compound & space group & theory & result \\
\hline
monoclinic NiIrO₄(11-1) surface & No. 13 & DFT (r2SCAN) & surface formation energy 1.09 J m⁻² \\
6H-barium ruthenate(10-10) surface & - & RPBE & ΔE_H (RPBE) -0.72 eV; CH₃ adsorption energy using the revised PBE functional of Hammer, Hansen and Nørskov 0.57 eV; RPBE adsorption energy difference ΔE_H − ΔE_CH₃ -1.28 eV \\